| Formula | Symmetry | Case | Method | Result |
|---|---|---|---|---|
| 1T-stannic selenide | P-3m1 | isolated sheet, 3-layer-thick film | PBE+D3(BJ) | average distance from each atom to its closest neighbor 2.729 Å; distance between the outermost atomic planes 15.24 Å; average layer-to-layer distance 6.020 Å |
| NbWS4 | Cm | isolated sheet, 2-layer-thick film | PBE+D3(BJ) | average distance from each atom to its closest neighbor 2.419 Å; distance between the outermost atomic planes 9.086 Å; average layer-to-layer distance 5.919 Å |
| ScGaAl2N4 | Cm | (010) surface, 8.1-Å-thick slab | GGA-PBE | average distance from each atom to its closest neighbor 1.891 Å; film thickness (nucleus to nucleus) 6.864 Å; shortest nearest-neighbor distance 1.800 Å |
| CaF2-type nickel disilicide | - | (111) surface, 9.3-Å-thick slab | GGA-PBEsol | average distance from each atom to its closest neighbor 2.307 Å; film thickness (nucleus to nucleus) 7.539 Å; shortest nearest-neighbor distance 2.295 Å |
| WMo4 | Fmmm | (010) surface, 4.4-Å-thick slab | GGA-PBEsol | average distance from each atom to its closest neighbor 2.551 Å; film thickness (nucleus to nucleus) 2.099 Å; shortest nearest-neighbor distance 2.500 Å |
| lanthanum yttriate | P21/m | (010) surface, 3.8-Å-thick slab | GGA-PBE | average distance from each atom to its closest neighbor 2.189 Å; film thickness (nucleus to nucleus) 2.488 Å; shortest nearest-neighbor distance 2.117 Å |
| Y3Au2 | P4/mbm | (100) surface, 4.0-Å-thick slab | GGA-PBEsol | average distance from each atom to its closest neighbor 2.857 Å; film thickness (nucleus to nucleus) 2.611 Å; shortest nearest-neighbor distance 2.847 Å |
| ScAlAs2 | R-3m | (11-20) surface, 7.6-Å-thick slab | GGA-PBE | average distance from each atom to its closest neighbor 2.515 Å; film thickness (nucleus to nucleus) 6.417 Å; shortest nearest-neighbor distance 2.456 Å |